Calculated properties

Formula	Space group	Method	Remark	Energy of mixing from Ba2ScNbO6 and Sr2ScNbO6 in the P4/mmm structure [meV/atom]
Ba₃Nb₂O₁₂Sc₂Sr	P4mm	MACE-MPA-0 (machine-learned potential)	doubtful: the cell and its end members may not have kept one structure	-1.196